revPBE predicts that trigonal molybdenum tungsten nitride (Mo3W5N8) (P-3m1) has a theoretical energy band gap of 0.0 eV.
PBE0@PBE gives cubic perovskite CsCaF3 (Pm-3m) a theoretical energy band gap of 10.2 eV.
LDA (VWN) predicts that SnMoSe4 (P-6m2) (+2.25% biaxial strain in the (0001) plane) has a theoretical energy band gap of 0.0 eV.
HSE06@PBE gives In2PI (R3m) (at 2 GPa) a theoretical energy band gap of 0.9 eV.